Computed values

Suzuki phase Na6MnCl8 by r²SCAN+rVV10 -> maximum site-projected spin moment 4.441 μ_B
Li2PbGeTe4 (I-4) by HSE06@PBE -> calculated lowest direct band-gap energy E_dir 1.111 eV
SiH (#164), (0001) biaxial strain, ε = -1% by LDA -> calculated lowest direct band-gap energy E_dir 1.948 eV
RuRh2Ni3Al6 (#25) by PBEsol -> ΔH_f -0.8 eV atom⁻¹